DFT results

Within HSE06 on r²SCAN+rVV10 geometries, an unsupported 8-cation-layer (011) slab cleaved from ferroelectric o-Hf$_{0.5}$Zr$_{0.5}$O$_{2}$ (Pca21) (P ∥ c, alternating Hf/Zr planes, 2 × (OH⁻ on the P+ face, H⁺ on the P− face) adsorbed per 37 Å²) (remark: not checked against measurements; includes the effect of the field from its faces' net charge; the bare film is only metastable; it may have no barrier to the lower form; only metastable) is found to have a total-energy change per pair of compensating surface charges, relative to the bare film, with H$_{2}$O consumed (negative if favored) of -1.334 eV. Within LDA on r²SCAN+rVV10 geometries, an unsupported 8-cation-layer (011) slab cleaved from ferroelectric o-ZrO$_{2}$ (Pca21) (P ∥ c, 3 HF(ads) per face, 38 Å² cell) (remark: not checked against measurements; includes the effect of the field from its faces' net charge; the bare film is only metastable) is found to have an adsorption energy per HF relative to the bare film (negative if favorable) of -2.154 eV.